ordered Ge2.5Si0.5N4 (I-4, no. 82), -4.5% (100) biaxial strain, out-of-plane dimension fixed by PET-OMAD-S+D3(BJ) (machine-learned potential) → energy relative to the unstrained cell 61.84 meV/atom, mean in-plane stress, positive in tension -21.14 GPa